Computed values

Crystal, Space group, Functional, Result
Au1 La2 Pt1, "Pmc2_1, No. 26", r2SCAN, occupation n_5d per Au atom 9.5; band center ε_5d − E_F of occupied Au states -5.22 eV
B2 YbZn, Pm-3m, r2SCAN, occupation n_5d per Yb atom 2.4; band center ε_5d − E_F of occupied Yb states -2.23 eV; occupation n_4f per Yb atom 13.7; band center ε_4f − E_F of occupied Yb states -0.40 eV; occupation n_3d per Zn atom 9.9; band center ε_3d − E_F of occupied Zn states -7.29 eV
germanium(II) telluride, "Pnma, No. 62", r²SCAN+rVV10, occupation n_4s per Ge atom 1.8; occupied Ge 4s band center relative to the valence band maximum -7.45 eV; occupation n_4p per Ge atom 2.2; occupation n_5s per Te atom 1.8; occupied Te 5s band center relative to the valence band maximum -11.42 eV; occupation n_5p per Te atom 4.1
tetragonal indium(II) telluride, -, r²SCAN+rVV10, occupation n_5s per In atom 1.5; band center ε_5s − E_F of occupied In states -4.89 eV; occupation n_5p per In atom 1.4; occupation n_5s per Te atom 1.7; band center ε_5s − E_F of occupied Te states -11.51 eV; occupation n_5p per Te atom 4.3